First-principles data

Task: estimate the DFT-HSE06 result for Ga on Si's site near the interface of Si3N4 on the polar faces of GaN (1.7 Å into the amorphous Si3N4 from interface 1, the Ga face, (0001), of GaN against Si3N4, at a site bonded to 4 N) (remark: one site in one model).
Answer: net spin moment of the cell at charge +1 0.00 Bohr magnetons, nearest-neighbor distance of the Ga atom, to N, charge state +1 1.802 Å and intrinsic atomic orbital (IAO) partial charge of Ga in charge state +1 0.93 e

Task: estimate the DFT-HSE06 result for a C dangling bond (backed by three C, a C on a Si site of the top layer) with B in place of the C near the interface of SiO2 on the polar faces of 4H-SiC (model 4) (in the 4H-SiC, 1.1 Å away from interface 1 with SiO₂, Si face (0001)) (remark: one site in one model).
Answer: net spin moment of the cell at charge 0 0.00 Bohr magnetons, nearest-neighbor distance of the B atom, to C, charge state 0 1.638 Å and intrinsic atomic orbital (IAO) partial charge of B in charge state 0 0.27 e

Q: What does DFT-HSE06 give for a Si dangling bond (backed by two Si and one Ge) with added NH2 near the interface of SiO2 on Si0.5Ge0.5(001) strained to Si (0.8 Å deep in Si₀.₅Ge₀.₅, measured from interface 2) (remark: one site in one model; its depth differs with its charge)?
A: The net spin moment of the cell at charge 0 is 0.00 Bohr magnetons.

Q: What does DFT-HSE06 give for V_Al near the Al₂O₃/Al₀.₂₅Ga₀.₇₅N(0001) interface (in Al₀.₂₅Ga₀.₇₅N, 3.4 Å from interface 1 (Al₀.₂₅Ga₀.₇₅N (0001), Ga face, against Al₂O₃), 4 N neighbours) (remark: one site in one model)?
A: The net spin moment of the cell at charge -1 is 2 Bohr magnetons, the shortest N···N separation across the vacancy, charge state -1 is 3.52 Å and the Hirshfeld spin moment of the N atom carrying the most spin, charge state -1 is 0.75 Bohr magnetons.

Q: What does DFT-HSE06 give for an O vacancy with Mg in place of Hf beside it near the interface of amorphous HfO2 on amorphous SiO2 (1.2 Å from interface 1 on the amorphous HfO₂ side) (remark: one site in one model)?
A: The net spin moment of the cell at charge +1 is 1 Bohr magnetons and the Hirshfeld spin moment of the O atom carrying the most spin, charge state +1 is 0.81 Bohr magnetons.

Task: estimate the DFT-HSE06 result for the V_Si(H)_4 defect near the interface of a SiO₂ overlayer on Si-strained Si₀.₇₅Ge₀.₂₅(001) (3.5 Å deep in Si₀.₇₅Ge₀.₂₅, measured from interface 1) (remark: one site in one model).
Answer: net spin moment of the cell at charge 0 0.00 Bohr magnetons

Task: estimate the DFT-HSE06 result for interstitial hydrogen close to the interface of m-ZrO₂(001) with amorphous SiO₂ (amorphous SiO₂ layer, 0.4 Å away from interface 1, bonded to 1 oxygen when the charge is +1 and to 2 zirconium when it is -1) (remark: one site in one model; the H stays a proton, with its electrons on the stack's own atoms).
Answer: net spin moment of the cell at charge 0 1 Bohr magnetons, nearest-neighbor distance of the H atom, to O, charge state 0 0.963 Å, intrinsic atomic orbital (IAO) partial charge of H in charge state 0 0.40 e and Hirshfeld spin moment of the Zr atom carrying the most spin, charge state 0 0.34 Bohr magnetons

Q: What does DFT-HSE06 give for O interstitial close to the Si(111)/SiO₂ interface (9.0 Å into the Si from interface 2, bonded to 2 Si at charge 0) (remark: one site in one model)?
A: The net spin moment of the cell at charge 0 is 0.00 Bohr magnetons, the nearest-neighbor distance of the O atom, to Si, charge state 0 is 1.618 Å and the intrinsic atomic orbital (IAO) partial charge of O in charge state 0 is -0.92 e.

Q: What does DFT-HSE06 give for a V_N+F defect near the interface of a pseudomorphic Al₀.₂₅Ga₀.₇₅N film on GaN(0001) (1.0 Å into the Al0.25Ga0.75N from interface 1, the Ga face, (0001), of GaN against Al0.25Ga0.75N) (remark: one site in one model)?
A: The net spin moment of the cell at charge 0 is 0.00 Bohr magnetons, the nearest-neighbor distance of the F atom, to Ga, charge state 0 is 1.915 Å and the intrinsic atomic orbital (IAO) partial charge of F in charge state 0 is -0.45 e.

Task: estimate the DFT-r2SCAN result for amorphous Ga₂O₃ with one added Mo atom (charge state q = +3, lowest-energy site per supercell, averaged over supercells) (remark: a learned potential made the glass; charge or spin leaves the guest in some cells).
Answer: M_tot 2 Bohr magnetons

Q: What does DFT-HSE06 give for NH₂-containing Ge_3≡Ge dangling-bond site near the GeO₂/Ge(001) interface (in the germanium, 0.8 Å away from interface 1) (remark: one site in one model)?
A: The net spin moment of the cell at charge 0 is 0.00 Bohr magnetons.

Q: What does DFT-HSE06 give for an O vacancy near the a-Al₂O₃/ZnO(112̄0) interface (0.5 Å from interface 1 on the ZnO side, at a site with 1 Al and 3 Zn nearest neighbours) (remark: one site in one model)?
A: The net spin moment of the cell at charge 0 is 0.00 Bohr magnetons and the shortest Zn···Zn separation across the vacancy, charge state 0 is 2.77 Å.

Q: What does DFT-HSE06 give for a Ge dangling bond (backed by two Si and one Ge) with added OH near the interface of SiO2 on relaxed Si0.25Ge0.75(001) (0.9 Å deep in Si₀.₂₅Ge₀.₇₅, measured from interface 1) (remark: one site in one model)?
A: The net spin moment of the cell at charge 0 is 0.00 Bohr magnetons.

Task: estimate the DFT-HSE06 result for a single nickel adatom on a free-standing 2H-WS₂ monolayer compressed biaxially by 2% (remark: such sites, shapes and spins missed their lab check).
Answer: net spin magnetic moment (q = +1) 1 Bohr magnetons, nearest-neighbor Ni–S distance in charge state +1 2.24 Å, Ni atom height h relative to the outer atomic plane of the sheet at charge +1 1.28 Å, q_Bader(Ni), charge state +1 0.64 e, net spin magnetic moment (q = 0) 0.0 Bohr magnetons and nearest-neighbor Ni–S distance in charge state 0 2.10 Å

Q: What does DFT-HSE06 give for Fe-for-Hf substitution in a freestanding 1T-phase HfSe₂ monolayer (remark: such sites, shapes and spins missed their lab check)?
A: The net spin magnetic moment (q = -1) is 5 Bohr magnetons, the nearest-neighbor Fe–Se distance in charge state -1 is 2.63 Å, the q_Bader(Fe), charge state -1 is 1.25 e, the net spin magnetic moment (q = -2) is 4 Bohr magnetons, the nearest-neighbor Fe–Se distance in charge state -2 is 2.67 Å and the q_Bader(Fe), charge state -2 is 1.07 e.

Q: What does DFT-HSE06 give for interstitial O atom in the vicinity of the a-Al₂O₃/a-InGaZnO₄ interface (4.4 Å from interface 1 in a-InGaZnO₄, bonded to 2 O for q = +2 and to 2 Ga + 1 Zn for q = -2) (remark: one site in one model; the defect moves or rebonds away from this site)?
A: The net spin moment of the cell at charge 0 is 0.00 Bohr magnetons, the nearest-neighbor distance of the O atom, to Ga, charge state 0 is 1.846 Å and the intrinsic atomic orbital (IAO) partial charge of O in charge state 0 is -0.93 e.

Task: estimate the DFT-HSE06 result for Mn interstitial within a freestanding 2H-MoTe₂ monolayer (remark: may be a broken-symmetry spin state; such sites, shapes and spins missed their lab check).
Answer: net spin magnetic moment (q = +1) 2 Bohr magnetons and net spin magnetic moment (q = -2) 3 Bohr magnetons

Q: What does DFT-HSE06 give for V_In with 3 added H near the a-HfO₂/a-In₂O₃ interface (3.0 Å from interface 1 on the amorphous In₂O₃ side) (remark: one site in one model)?
A: The net spin moment of the cell at charge +1 is 1 Bohr magnetons and the Hirshfeld spin moment of the O atom carrying the most spin, charge state +1 is 0.62 Bohr magnetons.

Q: What does DFT-HSE06 give for oxygen-vacancy–nitrogen complex near the amorphous SiO₂/amorphous InGaZnO₄ interface (model no. 2) (2.3 Å from interface 1 on the amorphous InGaZnO₄ side) (remark: one site in one model)?
A: The net spin moment of the cell at charge +4 is 1 Bohr magnetons, the nearest-neighbor distance of the N atom, to O, charge state +4 is 1.313 Å, the intrinsic atomic orbital (IAO) partial charge of N in charge state +4 is 0.01 e and the Hirshfeld spin moment of the N atom carrying the most spin, charge state +4 is 0.40 Bohr magnetons.

Task: estimate the DFT-HSE06 result for the oxygen vacancy with an added chlorine atom near the interface of orthorhombic Hf₀.₅Zr₀.₅O₂(100) deposited on amorphous Al₂O₃ (0.0 Å from interface 1 on the amorphous Al₂O₃ side) (remark: one site in one model).
Answer: net spin moment of the cell at charge 0 1 Bohr magnetons, nearest-neighbor distance of the Cl atom, to Al, charge state 0 2.372 Å, intrinsic atomic orbital (IAO) partial charge of Cl in charge state 0 -0.03 e and Hirshfeld spin moment of the Zr atom carrying the most spin, charge state 0 0.58 Bohr magnetons

Task: estimate the DFT-HSE06 result for N_O near the SiO₂/Al₀.₂₅Ga₀.₇₅N polar-face interfaces (d = 2.1 Å into a-SiO₂ from interface 2 (Al₀.₂₅Ga₀.₇₅N N face (0001̄) / SiO₂), site bonded to 1×Ga + 1×Si) (remark: one site in one model).
Answer: net spin moment of the cell at charge 0 1 Bohr magnetons, nearest-neighbor distance of the N atom, to Si, charge state 0 1.668 Å, intrinsic atomic orbital (IAO) partial charge of N in charge state 0 -0.70 e and Hirshfeld spin moment of the N atom carrying the most spin, charge state 0 0.76 Bohr magnetons

Task: estimate the DFT-HSE06 result for Pt on Si's site near the interface of pseudomorphic Si0.75Ge0.25 on Si(001) (1.9 Å on the Si side of interface 1, site bonded to 4 Si atoms) (remark: one site in one model).
Answer: net spin moment of the cell at charge -1 1 Bohr magnetons, nearest-neighbor distance of the Pt atom, to Si, charge state -1 2.309 Å, intrinsic atomic orbital (IAO) partial charge of Pt in charge state -1 0.26 e and Hirshfeld spin moment of the Pt atom carrying the most spin, charge state -1 0.23 Bohr magnetons

Task: estimate the DFT-HSE06 result for a nitrogen dangling bond with two Si neighbours and one Al neighbour plus an added F atom, near the interface of Si₃N₄ grown on the polar faces of Al₀.₂₅Ga₀.₇₅N (d = 1.1 Å into a-Si₃N₄ from the metal-polar (0001) Al₀.₂₅Ga₀.₇₅N interface (#1)) (remark: one site in one model; the passivant doesn't stay bonded at the defect; the defect moves or rebonds away from this site).
Answer: net spin moment of the cell at charge -1 1 Bohr magnetons, nearest-neighbor distance of the F atom, to Si, charge state -1 1.685 Å, intrinsic atomic orbital (IAO) partial charge of F in charge state -1 -0.50 e and Hirshfeld spin moment of the N atom carrying the most spin, charge state -1 0.55 Bohr magnetons

Q: What does HSE06-D3(BJ) on r²SCAN+rVV10 geometries give for one B atom on free-standing monolayer 1H-WS2 with one S vacancy in the upper face (at the transition state for passing through) (remark: bonds of the sheet break open)?
A: The net spin magnetisation is 1 Bohr magnetons and the calculated gap between the highest occupied and lowest unoccupied states at Γ for a sheet supercell of 80 atoms is 1.17 eV.

Q: What does DFT-HSE06 give for N_O defect near the interface between amorphous HfO₂ and the amorphous InGaZn₄O₇ beneath it (mixed Ga/In/Zn coordination (1/1/2), 1.9 Å inside a-InGaZn₄O₇ from interface 2) (remark: one site in one model)?
A: The net spin moment of the cell at charge +4 is 1 Bohr magnetons, the nearest-neighbor distance of the N atom, to O, charge state +4 is 1.271 Å, the intrinsic atomic orbital (IAO) partial charge of N in charge state +4 is 0.13 e and the Hirshfeld spin moment of the N atom carrying the most spin, charge state +4 is 0.55 Bohr magnetons.

Task: estimate the DFT-HSE06 result for O vacancy in the vicinity of the a-SiO₂/a-Y₂O₃ interface (site in the amorphous Y₂O₃ film, 4.3 Å off interface 1, CN = 3 (Y)) (remark: one site in one model).
Answer: net spin moment of the cell at charge +2 0.00 Bohr magnetons and shortest Y···Y separation across the vacancy, charge state +2 3.70 Å

Q: What does DFT-HSE06 give for a regular Si atom (as a self-trapping site) near the interface of La-doped HfO2/SiO2 on Si(001) (in amorphous HfO₂, 0.3 Å away from interface 3, which is the second interface between SiO₂ and HfO₂, with 5 bonds to O) (remark: one site in one model)?
A: The net spin moment of the cell at charge 0 is 0.00 Bohr magnetons.

Task: estimate the HSE06+D3(BJ) result for (V_S + N) near the interface of monolayer MoS₂ with an overlying amorphous SiO₂ film (1L-MoS₂ side of interface 1, defect-interface separation 1.5 Å) (remark: one site in one model).
Answer: net spin moment of the cell at charge +1 0.00 Bohr magnetons, nearest-neighbor distance of the N atom, to Mo, charge state +1 1.964 Å and intrinsic atomic orbital (IAO) partial charge of N in charge state +1 -0.57 e

Q: What does DFT-HSE06 give for the As_Ga substitutional defect near the HfO₂/GaAs(110) interface (1.1 Å into the GaAs from interface 2, the lower (110) face of GaAs against HfO₂, site bonded to 3 As + 1 O) (remark: one site in one model)?
A: The net spin moment of the cell at charge +2 is 0.00 Bohr magnetons, the nearest-neighbor distance of the As atom, to O, charge state +2 is 1.829 Å and the intrinsic atomic orbital (IAO) partial charge of As in charge state +2 is 0.73 e.

Task: estimate the HSE06+D3(BJ) result for interstitial H near the interface of amorphous Al2O3 on SnO(001) (0.2 Å from interface 1 on the SnO side, binds 1 O when charged +1 and 1 Sn when charged -1) (remark: one site in one model).
Answer: net spin moment of the cell at charge -1 0.00 Bohr magnetons, nearest-neighbor distance of the H atom, to Sn, charge state -1 1.849 Å and intrinsic atomic orbital (IAO) partial charge of H in charge state -1 -0.24 e

Q: What does DFT-HSE06 give for an O vacancy with added H near the interface of amorphous La2O3 on amorphous SiO2 (0.5 Å into the amorphous La2O3 from interface 1) (remark: one site in one model)?
A: The net spin moment of the cell at charge 0 is 1 Bohr magnetons, the nearest-neighbor distance of the H atom, to Si, charge state 0 is 1.631 Å, the intrinsic atomic orbital (IAO) partial charge of H in charge state 0 is -0.21 e and the Hirshfeld spin moment of the Si atom carrying the most spin, charge state 0 is 0.33 Bohr magnetons.

Q: What does DFT-HSE06 give for an As vacancy near the interface of Al2O3 on As-terminated GaAs(001) (9.4 Å into the GaAs from interface 1, the upper As-terminated (001) face of GaAs against Al2O3, at a site bonded to 4 Ga) (remark: one site in one model)?
A: The net spin moment of the cell at charge +1 is 0.00 Bohr magnetons and the shortest Ga···Ga separation across the vacancy, charge state +1 is 2.92 Å.